We ran DFT (LDA) on Ni5CuSc2Ge (Cm, monoclinic) (remark: doubtful: it includes the strain energy of another functional's geometry) and found that its energy of mixing from Sc2Ni6Ge and Sc2Cu6Ge in the C2/m structure is 9.289 meV/atom.